Computed values

formula  space group  functional  formation energy [eV/atom]
ordered Hg$_{0.25}$Cd$_{0.75}$Te$_2$  R-3  r2SCAN+rVV10  -0.2